Simulation summary

Compound, Symmetry, Functional, Result
ScZrPd intermetallic, P4/nmm, r2SCAN, mass density 6.71 g/cm3; decomposition energy (negative if stable) 69 meV per atom; atomization energy per atom 5.14 eV per atom; electronic DOS g(EF) 0.63 per eV per atom
La5Al3Ti3O18, P3, HSE06, calculated Eg 4.3 eV